r2SCANh gives the silver palladium iridium sulfide Ag15Pd2Ir15S32 [Pm] a volume of 19 A^3/atom.
DFT (r2SCAN) gives Cs8Mg32Sb3As21 [P4mm] a volume of 28 A^3/atom.
DFT (r2SCAN) predicts that the lanthanum bismuth oxide La10Bi8O27 [P1] has a volume of 18 A^3/atom.
vdW-DF-cx gives Na2BaBi3ReO13 [P-3] a volume of 16 A^3/atom.
hybrid DFT (HSE06) predicts that norbergite-type Al3BO6 has a volume of 8 A^3/atom.
DFT (r2SCAN) predicts that Ti6ReOs4Bi intermetallic [P4/mmm] has a volume of 16 A^3/atom.
r2SCAN+rVV10 gives Zn3SnO2F6 [P2/m] a volume of 12 A^3/atom.
r2SCAN+U predicts that Ba8Y4CuW3O24 [I4/mmm] has a volume of 15 A^3/atom.
DFT (r2SCAN) predicts that ZnPt2Ru3O12 [Cmm2] has a volume of 11 A^3/atom.
r2SCAN+D4 predicts that Hf2ON2H2 [R-3m] has a volume of 10 A^3/atom.
rev-vdW-DF2 gives Ge3As2Te6 [R3m] a volume of 28 A^3/atom.
DFT (r2SCAN) gives BiSiAsO5 [P-1] a volume of 18 A^3/atom.